DFT results

With r2SCAN on HSE06 geometries, we obtain for N replacing O paired with interstitial H in theta-alumina (charge +1, spin 1/2, on the O site with 3 Al at a mean 1.79 Å, about C1 symmetry, nucleus: Al with 3 O at 1.75 to 1.79 Å and 1 N at 1.83 Å, 1.83 Å from the atom with the most spin) (remark: this charge is never the stable one) a ²⁷Al CQ of 5.56 MHz and a Voronoi atomic spin population ρ of 0.001 electrons. With PBEsol on HSE06 geometries, we obtain for Si on Al's site next to interstitial N in wurtzite AlN (P63mc) (charge +1, spin 1/2, about Cs symmetry, nucleus: Al with 5 N at 1.90 to 2.17 Å, 2.17 Å from the atom with the most spin) (remark: the sign means little, as η is near 1) a ²⁷Al CQ of -3.27 MHz.